intermetallic ScPt2Ag in I4/mmm was studied in SG4, where its density of states within about 0.4 eV of the Fermi energy equals 0.364 states/eV per atom.
the tantalum tungsten silicide TaWSi in Pnma was studied in LDA, where its density of states within about 0.4 eV of the Fermi energy equals 0.606 states/eV per atom.
the scandium tin oxide Sc3SnO in Pm-3m was studied in GGA-PBEsol, where its density of states within about 0.4 eV of the Fermi energy equals 0.942 states/eV per atom.
Within r²SCAN, Ta incorporated on the Zr sublattice (14-fold site) in intermetallic Zr3Pt5 in P4/mmm (sublattice concentration 1/12) is found to have a density of states within about 0.4 eV of the Fermi energy of 0.443 states/eV per atom.
A neutral O monovacancy (site 2 of 2) in La2RuIrP2O2 in P-4m2 (simulation box of 32 atoms) was studied in HSE, where its density of states within about 0.4 eV of the Fermi energy equals 0.203 states/eV per atom.
Within GGA-PBEsol, a neutral Ga interstitial in Ba2In3Ga4Sn in P-4m2 (30-atom cell) is found to have a density of states within about 0.4 eV of the Fermi energy of 0.338 states/eV per atom.
O incorporated on the Cl sublattice in rubidium niobium chloride Rb2NbCl6 in Fm-3m (sublattice concentration 1/24) was studied in GGA-PBEsol, where its density of states within about 0.4 eV of the Fermi energy equals 0.667 states/eV per atom.
Ge incorporated on the C sublattice (site 4 of 6) in tantalum niobium vanadium carbide Ta4NbV3C8 in Pmm2 (sublattice concentration 1/16) was studied in GGA-PBEsol, where its density of states within about 0.4 eV of the Fermi energy equals 0.405 states/eV per atom.
Within r²SCAN, intermetallic TiRePd5Cu in Immm is found to have a density of states within about 0.4 eV of the Fermi energy of 1.181 states/eV per atom.
Within r²SCAN, the strontium cerium gold germanide Sr2CeAu6Ge6 in Fmmm is found to have a density of states within about 0.4 eV of the Fermi energy of 0.825 states/eV per atom and a mixing enthalpy with respect to I4/mmm CeAu2Ge2 and I4/mmm SrAu2Ge2 of 15.65 meV/atom.
Within vdW-DF3-opt1, Ta incorporated on the W sublattice in NbW3CN3 in P-6m2 (sublattice concentration 1/9) is found to have a density of states within about 0.4 eV of the Fermi energy of 0.327 states/eV per atom.
A neutral As monovacancy (next to 4 Ga) in ordered In0.5Ga1.5NAs in Pm (simulation box of 32 atoms) was studied in r²SCAN, where its density of states within about 0.4 eV of the Fermi energy equals 0.088 states/eV per atom.
Within r²SCAN, P incorporated on the O sublattice (next to 2 Ir) in pyrochlore iridate Y2Ir2O7 (sublattice concentration 1/28) is found to have a density of states within about 0.4 eV of the Fermi energy of 0.409 states/eV per atom.
Within HSE, intermetallic Sr2Ga3 in Cmcm is found to have a density of states within about 0.4 eV of the Fermi energy of 0.451 states/eV per atom.
Within HSE, intermetallic Be6Nb8V in Pm (distant pair) is found to have a density of states within about 0.4 eV of the Fermi energy of 0.766 states/eV per atom.
Ca incorporated on the Mg sublattice (site 3 of 3) in intermetallic Mg5In in C2/m (sublattice concentration 1/45) was studied in mBEEF (remark: doubtful), where its density of states within about 0.4 eV of the Fermi energy equals 0.394 states/eV per atom.
the calcium gold zinc germanide CaAuZn2Ge in I4mm was studied in HISS, where its density of states within about 0.4 eV of the Fermi energy equals 0.259 states/eV per atom.
intermetallic AgIn4Bi in Pm was studied in LDA (VWN), where its density of states within about 0.4 eV of the Fermi energy equals 0.417 states/eV per atom.
Within GGA-PBEsol, intermetallic Ca4CdAu3Zn8 in Cm is found to have a density of states within about 0.4 eV of the Fermi energy of 0.510 states/eV per atom and a mixing enthalpy with respect to Cmcm CaAuZn2 and Cmcm CaCdZn2 of 7.196 meV/atom.
Nb incorporated on the Ta sublattice in intermetallic TiTaMoAl in P4mm (sublattice concentration 1/8) was studied in r²SCAN, where its density of states within about 0.4 eV of the Fermi energy equals 0.522 states/eV per atom.
Within GGA-PBEsol, the zirconium tantalum carbide ZrTa5C6 in P2/m is found to have a density of states within about 0.4 eV of the Fermi energy of 0.301 states/eV per atom.
Cd incorporated on the Au sublattice in intermetallic NbAu2 in P6/mmm (sublattice concentration 1/18) was studied in r²SCAN, where its density of states within about 0.4 eV of the Fermi energy equals 0.423 states/eV per atom.
Within GGA-PBEsol, a neutral In-on-Ti antisite (14-fold site) in Ti5InGa2 in I4/mcm (32-atom cell) is found to have a density of states within about 0.4 eV of the Fermi energy of 1.160 states/eV per atom.
Within MS1, B20 PtAl in P213 is found to have a density of states within about 0.4 eV of the Fermi energy of 0.225 states/eV per atom.